Computed values

A Ga atom (with a share of the trapped electrons; neighbours O at 1.87, 1.88 and 1.94 Å; nearest metal Zn at 2.44 Å; 1.55 Å from the defect) at an O vacancy (charge 0; the missing O was bonded to 1 Ga and 3 Zn; nearest metals Ga at 1.5 Å, Zn at 1.6 Å, Zn at 2.7 Å, Zn at 2.8 Å and Zn at 3.1 Å) in amorphous GaZnO_x (Ga/Zn = 1/5) was studied in r²SCAN (remark: such values missed their lab check; a learned potential made the glass), where its quadrupole coupling C_Q of ⁷¹Ga equals -16.8 MHz and its field-gradient asymmetry η equals 0.81.
A Ga atom (with a share of the trapped electrons; neighbours O at 1.84, 1.91 and 1.97 Å; nearest metal Ga at 2.43 Å; 1.39 Å from the defect) at an O vacancy with one H 2.9 Å away (charge -1; as H on metal; the missing O was bonded to 4 Ga; the metals nearest to the vacant site are Ga at 1.4 Å, Ga at 1.5 Å, Ga at 2.4 Å, Ga at 3.5 Å and Ga at 3.8 Å) in amorphous InGaO_x (In/Ga = 1/5) was studied in r²SCAN (remark: such values missed their lab check; a learned potential made the glass; metals trap two of the electrons, and in HSE06 such forms are almost never as stable as charge +1; the sign means little, as η is near 1), where its quadrupole coupling C_Q of ⁷¹Ga equals -24.3 MHz and its field-gradient asymmetry η equals 0.93.
Within HSE06 on r2SCAN geometries, a Ga atom (bonded to 5 O at 1.85 to 2.11 Å) (the lower in coupling of 2 such) in amorphous In-Ga oxide (In:Ga = 1:2) (defect-free, quenched sample 3) (remark: such values missed their lab check; a learned potential made the glass) is found to have a quadrupole coupling C_Q of ⁷¹Ga of -15.5 MHz.
A Ga atom (bonded to 5 O; to 6 O without the defect; 3.96 Å from the defect) at an O vacancy (charge 0; the missing O was bonded to 2 Ga and 1 Zn; nearest metals Zn at 1.6 Å, Ga at 1.7 Å, Ga at 1.7 Å, Ga at 3.2 Å and Ga at 3.7 Å) in amorphous GaZnO_x (Ga/Zn = 5/1) was studied in r²SCAN (remark: such values missed their lab check; a learned potential made the glass), where its quadrupole coupling C_Q of ⁷¹Ga equals -20.0 MHz and its field-gradient asymmetry η equals 0.58.